Computed values

[rMGGAC] (112̄0) Cs₃Cl₂Br surface (P3̄m1, no. 164), 12.4 Å thick film: E_vac − E_CBM = 0.5 eV
[hybrid DFT (HSE06)] (1 0 0) KNaGdTaO₅ surface (P4/nmm, no. 129), 5.6 Å thick film: E_vac − E_CBM = 1.8 eV
[LAK] MgZn2S3 (Cmc21), (100) surface, 11.6 Å film: E_vac − E_CBM = 3.2 eV
[DFT (r2SCAN)] Ta3AsP2 (P-6m2), (11-20) surface, 6.6 Å film: E_vac − E_CBM = 4.5 eV
[DFT (r2SCAN)] (1 0 0) ordered MgSn₀.₅Si₀.₅P₂ surface (I4̄, no. 82), 14.5 Å thick film: E_vac − E_CBM = 3.7 eV
[DFT (PBEsol)] (0 1 0) Be₂Zn₃SSe₄ surface (Cm, no. 8), 3.8 Å thick film: E_vac − E_CBM = 3.0 eV
[WC] GaBNP, substitutional indium impurity at the gallium site (In_Ga) in a sheet, 1/8 substitution: E_vac − E_CBM = 4.0 eV
[HSE12s+SOC] (1 0 0) ordered GaP₀.₈Sb₀.₂ surface (I4̄, no. 82), 13.2 Å thick film: E_vac − E_CBM = 3.4 eV
[HISS] Mg2STe (I-42d), (110) surface, 8.6 Å film: E_vac − E_CBM = 2.9 eV
[HSEsol] InSbSe, substitutional lead impurity at the antimony site (Pb_Sb) (site 2 of 2) in a sheet, 1/12 substitution (remark: doubtful): E_vac − E_CBM = 4.8 eV
[DFT (PBEsol)] GaAlS₃, neutral gallium on the aluminum site (Ga_Al) in a sheet, 20-atom supercell: E_vac − E_CBM = 4.4 eV
[hybrid DFT (HSE06)] (112̄0) PdGaO₂ surface (R3̄m, no. 166), 5.9 Å thick film: E_vac − E_CBM = 4.6 eV
[DFT (r2SCAN)] (1 0 0) Ga₃N₂P surface (Imm2, no. 44), 10.2 Å thick film: E_vac − E_CBM = 3.8 eV
[r2SCAN+rVV10] CoCl₃ (cobalt trichloride), neutral cobalt vacancy defect (Vac_Co) in a sheet, 32-atom supercell (remark: doubtful: the cell isn't fully relaxed): E_vac − E_CBM = 7.2 eV
[DFT (PBEsol)] (0 1 0) Sr₂ZrO₄ surface (Pbam, no. 55), 5.1 Å thick film: E_vac − E_CBM = 1.5 eV
[DFT (r2SCAN)] (112̄0) AcCuTeO₆ surface (P312, no. 149), 10.4 Å thick film: E_vac − E_CBM = 6.0 eV
[rVV10] P₂WO₈ (P3̄m1, no. 164), 2D sheet, thickness 1 layer: E_vac − E_CBM = 8.0 eV
[DFT (PBEsol)] (0 1 0) AuGaTe₃ surface (P1̄, no. 2), 6.4 Å thick film: E_vac − E_CBM = 4.3 eV
[HISS+SOC] (1 1 0) YMoN₃ surface (P2₁/m, no. 11), 11.9 Å thick film: E_vac − E_CBM = 3.6 eV
[hybrid DFT (HSE06)] Ca2AlBiO6 (P21/c), (010) surface, 11.1 Å film: E_vac − E_CBM = 4.8 eV
[HISS] (1 1 0) ordered Sr₀.₂Ca₀.₈S surface (C2/m, no. 12), 11.4 Å thick film: E_vac − E_CBM = 2.2 eV
[DFT (PBEsol)] (0 1 0) B₃NPAs surface (Cm, no. 8), 5.9 Å thick film: E_vac − E_CBM = 4.3 eV
[r2SCAN+D3(BJ)-ATM] Te₂As₂S (P1̄, no. 2), 2D sheet, N = 2 layers: E_vac − E_CBM = 5.0 eV
[DFT-LDA] (112̄0) ordered In₀.₅Al₀.₅P₀.₇₅As₀.₂₅ surface (P3m1, no. 156), 10.1 Å thick film: E_vac − E_CBM = 4.0 eV
[r2SCAN+D3(BJ)-ATM] (1 0 1) KTlSe₂ surface (I4/mcm, no. 140), 13.2 Å thick film: E_vac − E_CBM = 3.7 eV
[HISS] Cu₂CrS₄, substitutional gold impurity at the copper site (Au_Cu) in a sheet, 1/8 substitution: E_vac − E_CBM = 4.7 eV
[r2SCAN+rVV10] SrPb2F6 (Immm), (100) surface, 8.3 Å film: E_vac − E_CBM = 1.3 eV
[optB86b-vdW] (112̄0) Pb₂SnSeTe₂ surface (P3m1, no. 156), 6.7 Å thick film: E_vac − E_CBM = 4.1 eV
[hybrid DFT (HSE06)] TeSe₂, 2D sheet: E_vac − E_CBM = 5.1 eV
[hybrid DFT (HSE06)] (1 0 0) MgPbS₂ surface (C2/m, no. 12), 22.5 Å thick film: E_vac − E_CBM = 2.8 eV
[DFT-LDA] ordered PtS₀.₅Se₁.₅ (Cm, no. 8), 2D sheet, thickness 1 layer (remark: doubtful): E_vac − E_CBM = 4.8 eV
[DFT (r2SCAN)] BiInO₃ (bismuth indate) (Pna2₁, no. 33), (1 0 0)-oriented surface, 11.9 Å thick film: E_vac − E_CBM = 3.4 eV